When Sc2InGaO6 (R3) is calculated with PBEsol, the heat of formation is -2.69 eV atom⁻¹.